Task: estimate the r2SCAN with independent particles and HSE06's gap, where absorption reaches 1 per μm result for chalcopyrite silver thioaluminate [I-42d, tetragonal].
Answer: photon energy at which the absorption coefficient reaches 1 μm⁻¹ 3.35 eV

Task: estimate the HSE06+D3 result for (NH₄)₂PdCl₆ (diammonium hexachloropalladate) [Fm-3m, cubic].
Answer: total magnetic moment per atom 0.00 μB/atom

Q: What does r2SCAN give for double perovskite Ba₂LuSbO₆?
A: The total magnetic moment per atom is 0.00 μB/atom.

Q: What does r2SCAN+rVV10 give for S₂Br₂ (sulfur monobromide) [Aea2, orthorhombic]?
A: The total magnetic moment per atom is 0.00 μB/atom.

Task: estimate the r2SCAN result for ThRu2Si2 [I4/mmm].
Answer: total magnetic moment per atom 0.00 μB/atom

Q: What does HSE06 give for rock-salt rubidium chloride [Fm-3m, cubic]?
A: The calculated Eg (direct) is 6.35 eV.
Measurements on it find a band gap of 8.2 eV (rocksalt, 80 K, direct, Γ15(3/2)-Γ1 interband threshold, optical absorption).

Q: What does HSE06 give for K2NaAs [Cmcm]?
A: The average volume per atom is 34.3 Å³/atom.

Task: estimate the GW (G₀W₀@r2SCAN) result for anatase (titanium(IV) oxide) (start: r²SCAN).
Answer: calculated VBM–CBM gap 3.68 eV
As measured, it has a band gap of 3.2 eV (anatase, bulk).

Q: What does Boltzmann equation in r2SCAN give for Sr₂GeSe₄ [Ama2, orthorhombic] (temperature: 300)?
A: The orientation-averaged phonon thermal conductivity at 300 K from r²SCAN Boltzmann transport calculations is 0.49 W m-1 K-1.

Task: estimate the r2SCAN with spin-orbit coupling result for Sr₂HgAs₂ [Cmc2₁, orthorhombic].
Answer: split-off energy Δ0 at the VBM in r²SCAN 0.229 eV, r2SCAN spin splitting at the valence band maximum 3 meV, Rashba spin-orbit coupling strength at the top of the valence band in r2SCAN 0.33 eV Å, fraction of the valence-band-edge spin texture along a single axis (r2SCAN) 76 % and overall uniaxial spin fraction at the valence band maximum in r²SCAN 73 %

Q: What does r2SCAN give for ZnAu₂O₄ [P2₁/c, monoclinic]?
A: The incompressibility is 116 GPa.

Task: estimate the PBEsol result for HoBiCd2O6 [R3].
Answer: static dielectric constant κ 17.1

Q: What does HSE06 give for MnInAsSe [R3m, rhombohedral]?
A: The calculated VBM–CBM gap is 1.41 eV.

Q: What does r2SCAN give for Pb₂CuIn₃S₇ [Cm, monoclinic]?
A: The static dielectric constant κ is 38.2.

Q: What does r2SCAN+rVV10, from the optical spectrum give for CaB2C6 [P6/mmm]?
A: The free-carrier plasma energy is 1.76 eV.

Task: estimate the r2SCAN+rVV10 result for Na₂Tl₂SiSe₄ [P2₁2₁2, orthorhombic].
Answer: ρ 5.16 g/cc, energy relative to competing phases 54 meV per atom and cohesive energy of the solid 3.29 eV atom⁻¹

Task: estimate the PBEsol, at 300 K with vibrations result for Li₃TbTl₄ [Im-3m, cubic].
Answer: PBEsol volume at 300 K including vibrational effects 22.98 Å³/atom

Q: What does HSE06 give for orthorhombic dicalcium silicide?
A: The calculated VBM–CBM gap is 0.67 eV.
Experiment gives it a band gap of 0.9 eV (298 K).

Task: estimate the the Bethe-Salpeter equation (on r2SCAN's bands) result for K₂PdBr₄ (dipotassium tetrabromopalladate) [P4/mmm, tetragonal].
Answer: S1 exciton binding energy (BSE) 1.744 eV, energy of the first bright exciton relative to the lowest singlet exciton 1547 meV, total oscillator strength f_tot of the first bright exciton 0.23 per nm³ and ΔEST 575.2 meV

Q: What does HSE06 with spin-orbit coupling give for TlPt₂S₃ [P6₃mc, hexagonal]?
A: The HSE06 direct–fundamental gap difference including SOC is 0.00 eV and the SOC-induced band gap narrowing (HSE06) is 0.30 eV.

Task: estimate the r2SCAN result for LiZn₂BO₄ [Pmn2₁, orthorhombic].
Answer: mean longitudinal optical phonon energy ħω_LO 82 meV

Q: What does r2SCAN give for NaLiBeF₄ [Pnma, orthorhombic]?
A: The average volume per atom is 10.8 Å³/atom.

Task: estimate the HSE06+D3 result for CdIn₂Se₄ (cadmium indium selenide) [R-3m, rhombohedral].
Answer: total magnetic moment per atom 0.00 μB/atom

Task: estimate the HSE06 result for CoZrCl₇ [C2/m, monoclinic].
Answer: calculated VBM–CBM gap 3.26 eV